## AsSe₂ in C2/m
HSE06+D3(BJ) results
atomic volume: 23.7 A^3/atom

## NiAs-type AlAs in P6₃/mmc
MS1 results
remark: doubtful
density of electronic states g(E) within roughly 0.4 eV on either side of the Fermi level: 0.245 states/eV per atom

## AgMgSn in I4mm
PBEsol results
ρ(300 K): 11.7 μΩ cm

## Ti3TaAl2C2 in P3m1, on the lattice of Ti3TaIn2C2
r2SCAN results
density of electronic states g(E) within roughly 0.2 eV on either side of the Fermi level: 0.371 states/eV per atom

## 1T-PdSe2 in P-3m1, at 15 GPa
PBEsol results
volume strain ε_V: -12.34 %

## HfTiGaC in P3̄m1
PBEsol+DMFT results
max. long-lived d moment (PM state): 0.084 μB
largest equal-time local magnetic moment of any d shell: 1.550 μB
mass enhancement m*/m: 1.067

## Cs3KAg2P2 in Pm
r²SCAN+D3(BJ)-ATM results
formation enthalpy: -0.42 eV/atom

## ZnInAlS₄ in I4̄
HISS results
computed minimum direct band gap: 3.909 eV

## SrRh2P2 in P3221
LDA results
formation enthalpy: -1.05 eV/atom

## Ga2Sc2AlN5 in R3m
TASK results
computed VBM–CBM gap: 1.58 eV

## Cs2KAl3Bi3H3 in R3
LDA results
polycrystalline P-wave velocity: 3.151 km s⁻¹
polycrystalline transverse sound velocity: 1.838 km s⁻¹
Debye characteristic temperature from elastic data: 202.6 K

## Sn₃PbGe₂Si₂ in C2
LAK results
remark: doubtful: it includes the strain energy of another functional's geometry
formation enthalpy: 0.18 eV/atom